Calculated properties

| Formula | Symmetry | Method | Result |
|---|---|---|---|
| tin antimonide (SnSb) | P4/mmm, no. 123 | DFT-PBE | softest optical mode frequency at q = 0 (negative if unstable) 21.37 cm-1 |
| CoPdGeSi | Pmm2, no. 25 | DFT-PBE | ΔHf -0.28 eV/atom |